Calculated properties

free-standing HfO2 slab (parent phase: polar orthorhombic Pca21, orientation: (110), cation layers: 8), polar axis [001], 1 added O (peroxo) per side per 36 Å² cell by one-shot HSE06 on r²SCAN+rVV10 orbitals and geometries (remark: not checked against measurements) -> IP − IP_bare (each from the bulk valence band edge and averaged over both faces) 1.20 eV
W substituting for Hf near the interface of amorphous HfO2 on single-layer WS2, distance to interface 1 = 2.8 Å, in a-HfO2, O coordination number 6 by HSE06+D3(BJ) (remark: one site in one model; not converged with the cell's size; this method missed its lab check) -> ε_vert(+1 → +2) − E_VBM(monolayer WS2) 0.83 eV, reorganisation energy released in charge state +2 after vertical charge transition from +1 1.13 eV, mass-weighted displacement ΔQ between charge states +2 and +1 3.6 amu^½ Å
reaction Al(CH3CH(CH2)CH3)2* → Al(CH3CH(CH2)CH3)* + CH3CH(CH2)CH3* on Al/Cu-terminated θ-CuAl2(101) by rev-vdW-DF2 (remark: this method missed its lab check) -> E_TS − E_IS, with the adsorbed reactant as initial state 0.51 eV
(2×1)-reconstructed germanium (100) surface with one chlorine atom bonded to each dimer atom, one impact of a neutral 25 eV Ar atom, along the surface normal, aimed 0.1 Å off the outermost atom (Cl), line of flight 0.10 Å from Cl located 2.0 Å above the top and 0.69 Å from Ge at the top, substrate at 0 K by r²SCAN+rVV10 on r²SCAN geometries (remark: not checked against measurements; not converged with the k-mesh; one trajectory, not a mean) -> E(relaxed slab) + E(departed species at rest) − E(initial slab) − E(free projectile) 3.95 eV
reaction Ru(Me-amd)2(CO)2* → Ru(Me-amd)2(CO)* + CO* on Ru(10-15) precovered with 5.9 CO per nm², 1.69 nm² cell, Me-amd: N,N'-dimethylacetamidinate by harmonic transition-state theory on rev-vdW-DF2 (remark: this method missed its lab check on clean surfaces' barriers; the saddle has no imaginary mode on a rigid slab; may be too fast, as any rise to the separated fragments isn't counted) -> log10 k_fwd (s⁻¹) at 200 °C 7.3, log10 k_fwd (s⁻¹) at 300 °C 8.2, log10 k_fwd (s⁻¹) at 400 °C 8.9
Ga-Zn-O in the amorphous phase (Ga:Zn at. ratio 5:1), O atom (bonded to 3 Ga; 3.85 Å from the defect) at an O vacancy with one H 3.9 Å away (charge +1; as H on metal; the missing O was bonded to 3 Ga; the metals nearest to the vacant site are Ga at 1.8 Å, Ga at 2.1 Å, Ga at 2.4 Å, Ga at 2.9 Å and Ga at 3.2 Å) by DFT (r2SCAN) (remark: such values missed their lab check; a learned potential made the glass) -> NQCC C_Q for ¹⁷O 5.26 MHz, electric field gradient asymmetry parameter 0.77
Ga-Zn-O in the amorphous phase (Ga:Zn at. ratio 2:1), O atom (bonded to 3 Ga at 1.80 to 2.04 Å), pristine, quenched model 6 by LAK on r²SCAN geometries (remark: such values missed their lab check; a learned potential made the glass) -> NQCC C_Q for ¹⁷O 5.55 MHz
single rhodium adatom at an A-type step, with its square microfacet, on Pt(111) by transition-state theory on PBEsol (remark: the same calculation in r2SCAN+rVV10 missed its lab check on barriers; functionals disagree on its spin) -> per-path rate constant for adatom hopping on the terrace at 25 °C 8.2e+08 s⁻¹, per-path rate constant for adatom hopping on the terrace at 100 °C 4.1e+09 s⁻¹, per-path rate constant for adatom hopping on the terrace at 250 °C 2.6e+10 s⁻¹, per-path rate constant for adatom hopping on the terrace at 400 °C 7.1e+10 s⁻¹
pristine α-Al2O3(0001), ordered monolayer of the carboxylic acid C8H8O2 (R-COOH → RCOO* + H*, R = benzyl, H* on a surface anion) by rev-vdW-DF2 (remark: this kind of calculation missed its lab check; at one density or more, includes a rearrangement of the surface) -> packing density with the lowest energy per molecule among 2.56, 3.41 and 5.11 2.56 molecules/nm²
extra Ni atom in H-free amorphous silicon oxycarbide with 9% C, q = +1, cell-to-cell mean by HSE06 on r²SCAN geometries (remark: not checked against measurements; the glass is a bond-switching model) -> overall barrier to travel 10 Å from the most stable position 1.20 eV
initially bare TiN(100), with N replaced by 3 F at 1.4 per nm², recoil ejection of F from the surface, single recoil event of 9.946 eV, F knocked outward at 0° to the surface normal, starting 2.01 Å below the highest atom, 5 F-Ti bonds to the substrate, 0.71 nm² supercell at 0 K by r²SCAN molecular dynamics -> ΔE_pot at 50.36 fs 5.59 eV, ΔE_pot at 60.09 fs 6.66 eV, ΔE_pot at 72.62 fs 7.28 eV
nonpolar orthorhombic Pbcn polymorph of HfO2 at cation fractions of 6.25% Sc and 3.12% Mo, σ = 0, single SQS configuration, Hf29Sc2MoO64 by r²SCAN+rVV10 -> mean Bader charge on Sc atoms 2.15 e, mean Bader charge on Hf atoms 2.74 e, mean Bader charge on Mo atoms 2.90 e, mean Bader charge on O atoms -1.35 e